Simulation summary

Task: estimate the the study of adsorption in HSE06+D4 (starting from r2SCAN's structures) result for the (001) surface plane of NiSc2As (Pmmn) (remark: on one of two sides that nearly tie).
Answer: adsorption energy of O by HSE06+D4 0.24 eV